Compound & Case & Functional & Remark & Result \\
\hline
a free-standing (110) film of 8 cation layers cut from monoclinic (P21/c) ZrO2 & with 1 × (O replaced by 2 Cl) on each face per 39 Å² cell & r²SCAN on r²SCAN+rVV10 geometries & not checked against measurements & surface energy (mean of both faces, relative to the crystal and free HCl and H2O at 0 K) 0.60 J/m²; energy relative to the bulk monoclinic (P21/c) phase and free HCl and H2O at 0 K 180.2 meV per cation; energy change from the bare film (per O replaced by 2 Cl, taking up HCl and giving off H2O, negative if favorable) -2.147 eV; magnitude of the difference between its faces' vacuum levels 0.00 eV \\
isolated slab with 3 metal-atom layers built from bulk ferroelectric Pca21 Hf$_{0.5}$Zr$_{0.5}$O$_2$ in the (111) orientation & polar axis c, Hf and Zr in alternate planes, with 1 × (F⁻ added on the positive face and O replaced by F on the negative face) per 45 Å² cell & r²SCAN on r²SCAN+rVV10 geometries & not checked against measurements & surface energy (mean of both faces, relative to the crystal and free HF and H2O at 0 K) 0.83 J/m²; energy relative to the bulk monoclinic (P21/c) phase and free HF and H2O at 0 K 447.9 meV per cation; energy of the crystal that it was cut from relative to the bulk monoclinic (P21/c) phase 54.6 meV per cation; energy change from the bare film (per pair of charges put on the faces, taking up HF and giving off H2O, negative if favorable) -2.950 eV; vacuum level at the polarization's positive face minus that at its negative face 0.38 eV \\
unsupported 6-cation-layer HfO$_2$ (100) slab cleaved from the antipolar Pbca phase & indexed on a 10.0 × 5.2 × 5.0 Å cell, with 2 × (O replaced by 2 F) on each face per 26 Å² cell & PBEsol on r²SCAN+rVV10 geometries & not checked against measurements & surface energy (mean of both faces, relative to the crystal and free HF and H2O at 0 K) -0.89 J/m²; energy relative to the bulk monoclinic (P21/c) phase and free HF and H2O at 0 K -199.7 meV per cation; energy of the crystal that it was cut from relative to the bulk monoclinic (P21/c) phase 42.3 meV per cation; energy change from the bare film (per O replaced by 2 F, taking up HF and giving off H2O, negative if favorable) -2.325 eV; magnitude of the difference between its faces' vacuum levels 0.00 eV \\